Task: estimate the sX-LDA result for montroydite (mercuric oxide) (Pnma).
Answer: photon energy at which the absorption coefficient reaches 10 μm⁻¹ 3.326 eV, R(589 nm) 18.70 %, index of refraction n for 589 nm light 2.524, 589 nm extinction coefficient 0.000, index of refraction n for 193 nm light 2.067 and 193 nm extinction coefficient 1.446
Measurements on HgO (Pnma) find a refractive index of 2.37 (yellow).

Q: What does DFT-HSE06 give for Mg2C (Fm-3m)?
A: The photon energy at which the absorption coefficient reaches 10 μm⁻¹ is 3.066 eV, the R(589 nm) is 23.86 %, the index of refraction n for 589 nm light is 2.910, the 589 nm extinction coefficient is 0.001, the index of refraction n for 193 nm light is 2.092 and the 193 nm extinction coefficient is 1.391.

Task: estimate the mBJ result for K6OS2 (P-3m1).
Answer: photon energy at which the absorption coefficient reaches 10 μm⁻¹ 5.454 eV, R(589 nm) 6.662 %, index of refraction n for 589 nm light 1.696, 589 nm extinction coefficient 0.000, index of refraction n for 193 nm light 2.495 and 193 nm extinction coefficient 0.678

Q: What does DFT-HSE06 give for MgSnO$_3$ (magnesium metastannate) (Cmcm)?
A: The photon energy at which the absorption coefficient reaches 10 μm⁻¹ is 5.117 eV, the R(589 nm) is 9.470 %, the index of refraction n for 589 nm light is 1.889, the 589 nm extinction coefficient is 0.000, the index of refraction n for 193 nm light is 2.125 and the 193 nm extinction coefficient is 0.331.

Q: What does M08-SO give for BiCdSrH (P4/nmm)?
A: The photon energy at which the absorption coefficient reaches 10 μm⁻¹ is 3.849 eV, the R(589 nm) is 24.83 %, the 589 nm extinction coefficient is 0.000, the index of refraction n for 193 nm light is 2.201 and the 193 nm extinction coefficient is 3.162.

Q: What does DFT-PBEsol give for ordered Sn$_{0.5}$Si$_{0.5}$O$_2$ (I4$_1$/a)?
A: The photon energy at which the absorption coefficient reaches 10 μm⁻¹ is 3.702 eV, the R(589 nm) is 15.15 %, the index of refraction n for 589 nm light is 2.274, the 589 nm extinction coefficient is 0.026, the index of refraction n for 193 nm light is 2.156 and the 193 nm extinction coefficient is 0.497.

Task: estimate the mBJ result for tetragonal scheelite BiVO4 (I41/a).
Answer: photon energy at which the absorption coefficient reaches 10 μm⁻¹ 2.727 eV, R(589 nm) 20.98 %, index of refraction n for 589 nm light 2.690, 589 nm extinction coefficient 0.000, index of refraction n for 193 nm light 2.464 and 193 nm extinction coefficient 1.420
Measurements on BiVO4 (phase not stated) find a refractive index of 2.45 (single crystal, at 670 nm, mean refractive index).

Q: What does DFT-PBEsol give for Cu$_2$GeSSe$_2$ (Cmc2$_1$)?
A: The photon energy at which the absorption coefficient reaches 10 μm⁻¹ is 0.943 eV, the R(589 nm) is 35.90 %, the index of refraction n for 589 nm light is 3.276, the 589 nm extinction coefficient is 1.469, the index of refraction n for 193 nm light is 2.210 and the 193 nm extinction coefficient is 1.764.

Q: What does WC give for HgZnMg$_4$As$_4$ (P3m1) (1:1 superlattice)?
A: The photon energy at which the absorption coefficient reaches 10 μm⁻¹ is 1.359 eV, the R(589 nm) is 44.94 %, the index of refraction n for 589 nm light is 4.492, the 589 nm extinction coefficient is 1.573, the index of refraction n for 193 nm light is 0.887 and the 193 nm extinction coefficient is 2.341.

Q: What does DFT-PBEsol give for Rb$_3$Cs$_3$TeSe$_5$ (P31m) (1:1 superlattice)?
A: The photon energy at which the absorption coefficient reaches 10 μm⁻¹ is 2.489 eV, the R(589 nm) is 19.24 %, the index of refraction n for 589 nm light is 2.561, the 589 nm extinction coefficient is 0.065, the index of refraction n for 193 nm light is 1.403 and the 193 nm extinction coefficient is 0.811.

Task: estimate the DFT-HSE06 result for LiBSe$_2$ (I$\bar{4}$2d).
Answer: photon energy at which the absorption coefficient reaches 10 μm⁻¹ 4.600 eV, R(589 nm) 18.56 %, index of refraction n for 589 nm light 2.514, 589 nm extinction coefficient 0.000, index of refraction n for 193 nm light 3.037 and 193 nm extinction coefficient 2.002

Task: estimate the GW (G0W0 from HSE06) result for GeSeS (P$\bar{4}$m2) (2:2 superlattice).
Answer: photon energy at which the absorption coefficient reaches 10 μm⁻¹ 4.171 eV, R(589 nm) 20.45 %, index of refraction n for 589 nm light 2.651, 589 nm extinction coefficient 0.035, index of refraction n for 193 nm light 3.123 and 193 nm extinction coefficient 1.845